(001) orthorhombic Ge1 Si1 W1 surface (space group Cmcm), t$_{film}$ = 11.6 Å by WC -> density of states within about 0.2 eV of the Fermi level 0.630 states/eV per atom